First-principles data

Calculations on an F atom (bonded to 3 Hf of the surface) of reacted F2 (split into 2 × F (on Hf)) on fluorinated monoclinic HfO2(001), with 7.6 bridging F per nm² (coverage 0.95 per nm²) with PBEsol ΔSCF on r²SCAN+rVV10 geometries (remark: not checked against measurements; one of several forms of this termination; the surface is metastable, as it has a lower form; other products may be lower) yield a core-level F 1s binding-energy shift (relative to F bonded to F in gaseous F2) of -5.42 eV.